First-principles data

According to r2SCAN+rVV10, one Bi atom on free-standing monolayer 1H-WS2 with one S vacancy in the upper face (where it lands from above) has a net atomic charge of Bi from Bader analysis of 0.29 e, a local magnetic moment on the Bi atom from Hirshfeld partitioning of 0.26 μB, a total spin magnetic moment of 1 μB and a nearest-neighbor Bi–W distance of 2.87 Å.
According to r2SCAN+rVV10, single Bi atom on freestanding monolayer 1H-MoS₂ with one Mo and three adjacent S atoms removed from the upper face (adsorbed from above) has a net atomic charge of Bi from Bader analysis of 0.46 e, a local magnetic moment on the Bi atom from Hirshfeld partitioning of 0.05 μB, a total spin magnetic moment of 1 μB and a nearest-neighbor Bi–Mo distance of 2.84 Å.
According to r2SCAN+rVV10, single Bi atom on freestanding 1H-phase MoSe₂ monolayer with both Se atoms removed from each of two neighbouring columns (at its landing site) has a net atomic charge of Bi from Bader analysis of 0.18 e, a local magnetic moment on the Bi atom from Hirshfeld partitioning of 0.02 μB, a total spin magnetic moment of 1 μB and a nearest-neighbor Bi–Mo distance of 2.81 Å.
At the r2SCAN+rVV10 level, Bi adatom on a free-standing 1T-TiS₂ monolayer containing a single top-layer S vacancy (adsorbed state for incidence from below) shows a net atomic charge of Bi from Bader analysis of 0.76 e, a local magnetic moment on the Bi atom from Hirshfeld partitioning of 0.06 μB, a total spin magnetic moment of 2.99 μB, a nearest-neighbor Bi–S distance of 2.54 Å and a nearest-neighbor Bi–Ti distance of 3.10 Å.
At the r2SCAN level, Bi substituting for Cu at the (111) coherent twin boundary in Cu (space group Fm3̄m, no. 225) shows a bismuth Bader net charge at the nearest site to the fault plane of 0.14 e, a nearest-neighbor distance of Bi on the site nearest the fault plane of 2.643 Å, a Bader charge on Bi in the bulk-like region far from the fault of 0.14 e, a dNN(Bi) far from the fault of 2.643 Å and a defect relaxation volume away from the fault, in the bulk-like region of 16.4 Å³.
At the r2SCAN level, Bi substituting for As at the (110) antiphase boundary in InAs (space group F4̄3m, no. 216) (after in-plane rigid-body translation from the ideal configuration, in the 0 charge state) shows a bismuth Bader net charge at the nearest site to the fault plane of -0.19 e, a nearest-neighbor distance of Bi on the site nearest the fault plane of 2.706 Å, a Bader charge on Bi in the bulk-like region far from the fault of -0.50 e, a dNN(Bi) far from the fault of 2.835 Å and a defect relaxation volume away from the fault, in the bulk-like region of 16.7 Å³.
At the r2SCAN level, an added Bi atom in a-SiO₂ (net charge +3, mean of per-cell minimum-energy sites) (remark: a learned potential made the glass) shows a net atomic charge of Bi from Bader analysis of 2.12 e and a total spin magnetic moment of 0 μB.
According to r2SCAN+rVV10, single Bi atom on defective monolayer h-BN (free-standing, single N vacancy) (adsorbed state for incidence from below) has a net atomic charge of Bi from Bader analysis of 0.08 e, a local magnetic moment on the Bi atom from Hirshfeld partitioning of 0.00 μB, a total spin magnetic moment of 0 μB and a nearest-neighbor Bi–B distance of 2.31 Å.
According to r2SCAN, Bi on Mo's site at the coherent twin boundary on (112) in Mo (space group Im-3m) has a bismuth Bader net charge at the nearest site to the fault plane of -0.39 e, a nearest-neighbor distance of Bi on the site nearest the fault plane of 2.824 Å, a Bader charge on Bi in the bulk-like region far from the fault of -0.39 e, a dNN(Bi) far from the fault of 2.818 Å and a defect relaxation volume away from the fault, in the bulk-like region of 7.0 Å³.
At the r2SCAN level, Bi_Ti substitutional defect in amorphous Ti₄₂C₁₇N₄₁ (site-averaged) (remark: a learned potential made the glass) shows a net atomic charge of Bi from Bader analysis of 1.27 e, a Bader region volume of the Bi atom of 17.6 Å³, a m_Bi of 0.0 μB and a minimum interatomic distance to Bi of 2.23 Å.
According to r2SCAN, bismuth on the niobium sublattice at the γus configuration for (110) slip by 1/2[11̄1] in Nb (space group Im3̄m, no. 229) has a bismuth Bader net charge at the nearest site to the fault plane of -0.92 e, a nearest-neighbor distance of Bi on the site nearest the fault plane of 2.917 Å, a Bader charge on Bi in the bulk-like region far from the fault of -0.92 e, a dNN(Bi) far from the fault of 2.971 Å and a defect relaxation volume away from the fault, in the bulk-like region of 6.2 Å³.
According to r2SCAN+rVV10, Bi adatom on freestanding 1T-PtSe₂ (monolayer) with an isolated Pt vacancy (adsorbed from above) has a net atomic charge of Bi from Bader analysis of 0.83 e, a local magnetic moment on the Bi atom from Hirshfeld partitioning of 0.23 μB, a total spin magnetic moment of 1 μB, a nearest-neighbor Bi–Se distance of 2.66 Å and a nearest-neighbor Bi–Pt distance of 2.76 Å.